First-principles data

Crystal  Symmetry  System  Theory  Remark  Result
amorphous multicomponent oxide with In, Ga and Zn cations in a mole ratio of 1:3:6  -  O atom (neighbours Ga at 1.88 Å (which has 4 O), Zn at 2.06 Å (4 O), Zn at 2.09 Å (4 O), In at 2.17 Å (5 O); 2.38 Å from the defect) at an O vacancy (charge +2; the missing O was bonded to 1 Ga and 3 Zn; nearest metals Zn at 2.2 Å, Ga at 2.3 Å, Zn at 2.5 Å, Zn at 2.6 Å and Ga at 3.1 Å), 1 eV line broadening, absolute energy scale set by the measured peak of ZnO  LAK with a full core hole on r²SCAN geometries  not checked against measurements; a learned potential made the glass; includes a lasting rearrangement of the glass  O K-edge XANES peak height (absolute cross section, peak 1 of 4) 1.30 Mb; σ_abs at O K-edge peak 2 of 4 0.77 Mb; O K-edge NEXAFS cross section at the 3rd of 4 maxima 0.44 Mb; σ_abs at the 4th of 4 O K-edge maxima 0.45 Mb
zinc blende ZnS  F-43m, #216  S_Zn defect, N↑ − N↓ equivalent to 1 μB at q = +1 and 0 μB at q = 0  DFT-r2SCAN  -  configuration coordinate displacement ΔQ for the +1/0 transition 5.30 amu^½ Å; maximum ionic displacement between the +1 and 0 charge states 0.65 Å